Calculated properties

With PBEsol+DMFT, we obtain for Cd incorporated on the Mn sublattice in Cu3Au-type MnNi₃ (1 in 8) a largest lasting moment of a d shell in the paramagnet of 3.475 μB and a largest instantaneous moment of a d shell of 3.647 μB. Calculations on the (001) surface plane of ZrCoGe (P4/nmm, no. 129) (6.4 Å film) with PBEsol+DMFT yield a largest lasting moment of a d shell in the paramagnet of 0.358 μB, a largest instantaneous moment of a d shell of 1.428 μB and a mass enhancement of the quasiparticles of 1.435. Calculations on the (001) surface of Pd8CuSi2 (Immm) (11.4 Å film) with PBEsol+DMFT yield a largest lasting moment of a d shell in the paramagnet of 0.017 μB, a largest instantaneous moment of a d shell of 0.706 μB and a mass enhancement of the quasiparticles of 1.026. With PBEsol+DMFT, we obtain for Ti₄MnRh₃ (P4/mmm, no. 123) a largest lasting moment of a d shell in the paramagnet of 0.181 μB, a largest instantaneous moment of a d shell of 1.815 μB and a mass enhancement of the quasiparticles of 1.175. Calculations on Hf₂Zr₂VS₁₀ (P3m1, no. 156) with PBEsol+DMFT yield a largest lasting moment of a d shell in the paramagnet of 1.056 μB and a largest instantaneous moment of a d shell of 1.923 μB. Calculations on the (11-20) surface plane of nickel(II) telluride (NiTe) (R3m, no. 160) (10.3 Å film) with PBEsol+DMFT yield a largest lasting moment of a d shell in the paramagnet of 0.111 μB, a largest instantaneous moment of a d shell of 0.998 μB and a mass enhancement of the quasiparticles of 1.350. With PBEsol+DMFT, we obtain for CoCu (P3m1) a largest lasting moment of a d shell in the paramagnet of 0.827 μB and a largest instantaneous moment of a d shell of 1.624 μB. With PBEsol+DMFT, we obtain for ZrNb₂N (P4/nmm, no. 129) a largest lasting moment of a d shell in the paramagnet of 0.132 μB, a largest instantaneous moment of a d shell of 1.736 μB and a mass enhancement of the quasiparticles of 1.099. With PBEsol+DMFT, we obtain for Mo₂O₂I₇Cl (P1, no. 1) a largest lasting moment of a d shell in the paramagnet of 0.215 μB, a largest instantaneous moment of a d shell of 1.750 μB and a mass enhancement of the quasiparticles of 1.094. Calculations on Ag incorporated on the In sublattice (site 2 of 3) in La₂RhIn₈ (P4/mmm, no. 123) (12.5% Ag) with PBEsol+DMFT yield a largest lasting moment of a d shell in the paramagnet of 0.040 μB and a largest instantaneous moment of a d shell of 1.131 μB. With PBEsol+DMFT, we obtain for IrCoPtAl (P4mm) a largest lasting moment of a d shell in the paramagnet of 1.543 μB, a largest instantaneous moment of a d shell of 1.893 μB and a mass enhancement of the quasiparticles of 3.240. Calculations on CaRu₂O₆ (P-31m, no. 162) with PBEsol+DMFT yield a largest lasting moment of a d shell in the paramagnet of 0.872 μB and a largest instantaneous moment of a d shell of 1.895 μB.